| Crystal | Functional | Remark | Result |
|---|---|---|---|
| P63/mmc TaS2(0001) on R-3m Bi2Se3(0001) | r²SCAN+rVV10 | - | shortest interatomic distance across the interface 3.24 Å; interface dipole barrier 0.330 eV |
| R-3m NaInS2(10-14) on Fd-3m Si(110), fit 2 | r²SCAN+rVV10 | - | ideal work of separation 1.05 J/m2; shortest interatomic distance across the interface 2.19 Å; interface dipole barrier -1.38 eV |
| I4/mcm Nb5Ge3(110) on Ima2 Ca2Al2O5(010) | r²SCAN+rVV10 with HSE06 band edges | this method failed a lab check: a barrier's change between two metals on one substrate | Schottky barrier to the conduction band 1.13 eV; Schottky barrier to the valence band 4.16 eV |
| Pd2Si on In2AsP(001) | r2SCAN | - | specific interfacial energy 0.751 J/m2 |
| GaP(110) with a Nb$_2$AlC(0001) overlayer | r²SCAN+rVV10 | - | shortest interatomic distance across the interface 2.49 Å; interface dipole barrier 0.267 eV |
| monolayer ZrS3 on CoSi2(111) | r²SCAN+rVV10 | - | unrelaxed W$_{sep}$ 0.331 J/m2; equilibrium interlayer distance d$_{eq}$ 3.23 Å; work function Φ of the contact 5.26 eV; vacuum-level shift ΔE$_{vac}$ upon sheet adsorption -0.274 eV |
| NdGa$_2$(0001) with a Nb$_3$Ge(111) overlayer | r²SCAN+rVV10 | - | ideal work of separation 3.88 J/m2; shortest interatomic distance across the interface 2.73 Å; work function difference (film minus the substrate) -0.686 eV |
| CsAu(100) with a BiOI(001) overlayer | r²SCAN+rVV10 | - | ideal work of separation 0.240 J/m2; shortest interatomic distance across the interface 3.13 Å; interface dipole barrier -0.414 eV |
| R-3m TlErS2(0001) on Immm LiC(101) | r²SCAN+rVV10 with HSE06 band edges | 4f levels left out | VBO (film relative to the substrate) 2.50 eV; CBO (film relative to the substrate) -0.332 eV |
| Fm-3m Al(100) on P-4m2 Si3Ge(110) [diamond structure (100)], fit 3 | r²SCAN+rVV10 | - | shortest interatomic distance across the interface 2.52 Å; interface dipole barrier -0.662 eV |
| Cu(100) with a Pt$_6$Si$_5$(001) overlayer, lattice match 3 | r²SCAN+rVV10 | - | ideal work of separation 3.41 J/m2; shortest interatomic distance across the interface 2.41 Å; work function difference (film minus the substrate) 0.578 eV |
| La$_2$Hf$_2$O$_7$(110) with a Ga$_2$Se$_3$(010) overlayer | r²SCAN+rVV10 | - | ideal work of separation 0.759 J/m2; shortest interatomic distance across the interface 1.84 Å; interface dipole barrier 1.21 eV |
| Sb$_2$Te(0001) with a Cu(111) overlayer | r²SCAN+rVV10 | - | ideal work of separation 1.38 J/m2; shortest interatomic distance across the interface 2.66 Å; work function difference (film minus the substrate) 0.644 eV |
| β-Ga$_{0.75}$Al$_{1.25}$O$_3$–β-AlGa$_{0.5}$In$_{0.5}$O$_3$ heterointerface on β-Al$_{0.75}$Ga$_{1.25}$O$_3$(010) | a dielectric-dependent hybrid + spin-orbit coupling | this method failed a lab check: barrier for holes | VBO (first layer relative to the second layer) 0.0270 eV |
| Sr$_4$P$_2$O(110)/CuInSe$_2$(101) stack | r²SCAN+rVV10 with HSE06 band edges | - | VBO (film relative to the substrate) 0.0140 eV; CBO (film relative to the substrate) 1.18 eV |
| I4/mmm TiAl3(001) on P-43m Cu3NbS4(100) | r²SCAN+rVV10 | - | shortest interatomic distance across the interface 2.48 Å; interface dipole barrier -0.640 eV |